{"formula": "Hf2Ni3Al5", "sg": "Cmc21", "xc": "PBEsol+DMFT at 600 K with a fixed double counting, paramagnetic", "paramagnet's gap by DMFT [eV]": 0.0, "mass enhancement by DMFT": 1.06, "electronic heat capacity coefficient γ by DMFT, per formula unit [mJ/(mol K²)]": 9.1, "largest instantaneous local moment along one axis by DMFT [μB]": 1.01, "paramagnet's largest lasting local moment along one axis by DMFT [μB]": 0.03}
{"formula": "AgBi5S8", "sg": "C2/m", "xc": "HSE06 hybrid DFT", "theoretical band gap [eV]": 0.88}